- Cd2Th (P6/mmm, no. 191), (11-20) surface plane, d_slab = 12.6 Å: PBEsol (remark: doubtful) DOS near EF (about ±0.2 eV) 0.977 states/eV per atom
- WSSe (P3m1), Cl substituting for Se (site 1 of 4), 1 in 12: PBE+D3(BJ) substitutional energy 1.09 eV
- SnGeSe2S2 (C2, no. 5): PBEsol density ρ 4.232 g/cm3, mean distance to the closest neighbouring atom 2.312 angstrom, lattice parameter a 8.130 angstrom, b-axis length 9.748 angstrom, c lattice constant 5.675 angstrom, lattice angle β of the conventional cell 133.8 °
- TiC (titanium carbide), (001)-oriented film, about 11 Å thick, with niobium in place of the outermost titanium: PBE workfunction 3.48 eV